Calculated properties

DFT (r2SCAN) gives MoPd9Cu2 (P4/mmm, tetragonal) a Mo 4d projected DOS at the Fermi level (states/eV per Mo atom) of 1.61, a Pd 4d projected DOS at the Fermi level (states/eV per Pd atom) of 0.84 and a Cu 3d projected DOS at the Fermi level (states/eV per Cu atom) of 0.30.

DFT (r2SCAN) predicts that AgAuGa2S4 (I-4, tetragonal) has a linear pressure coefficient of E_g of 46.6 meV/GPa, a calculated band gap volume deformation potential of -3.45 eV, a calculated volume deformation potential of the minimum direct band gap of -3.45 eV and a bulk modulus (K) of 73.9 GPa.